{"compound": "(010) Ga₃Al₂N₂Sb₃ surface", "space_group": "Cm, No. 8", "system": "5.7 Å slab", "method": "vdW-DF3-opt2", "ionization potential [eV]": 5.12}